DFT results

| Crystal | Functional | Remark | Result | lab value |
|---|---|---|---|---|
| RuAl(100) on top of HfB2(10-11) | r2SCAN+rVV10 | - | work of separation W_sep 5.64 J/m2; d_min (film–substrate) 2.04 Å; junction contact potential 0.154 eV | - |
| cubic CdSe(100)/Ge(100) heterostructure | r2SCAN+rVV10 with HSE06 band edges | - | Ev(CdSe) - Ev(Ge) -1.37 eV; Ec(CdSe) - Ec(Ge) -0.653 eV | the interface of Ge with CdSe: valence band offset 1.3 eV (in size), conduction band offset 0.23 eV (Ge's edge is the higher, amorphous Ge on cleaved CdSe, staggered gaps, photoemission) |
| GaP1−xSbx (x = 0.3125)/HgxMg1−xS (x = 0.125), coherently strained to (110)-oriented Ge | HSE06 + SOC | this method failed a lab check: barrier for electrons | Ec(Hg0.125Mg0.875S) - Ec(GaP0.6875Sb0.3125) -0.299 eV | - |
| rhombohedral Al2O3(01-12) on top of NiSi3P4(102) | r2SCAN+rVV10 | - | work of separation W_sep 0.723 J/m2; d_min (film–substrate) 1.63 Å; interface dipole -1.89 eV | - |